[DFT (r2SCAN)] Ir5Ni4 in I4/mmm, no. 139: volumetric mass density = 17.05 g/cm³, mean NN distance = 2.603 Å, a = 7.871 Å, unit cell dimension c = 3.760 Å, average of the 12 shortest interatomic distances from the Ir site = 2.641 Å